LaLu3N4 (Pm-3m)
functional: optB88-vdW
remark: doubtful: it includes the strain energy of another functional's geometry
energy relative to the composition-weighted average of LuN and LaN in their Fm-3m forms: 173.0 meV atom⁻¹

tetragonal LuLaN2 (P4/mmm, no. 123)
functional: optB88-vdW
remark: doubtful: it includes the strain energy of another functional's geometry
energy relative to the composition-weighted average of LuN and LaN in their Fm-3m forms: 201.2 meV atom⁻¹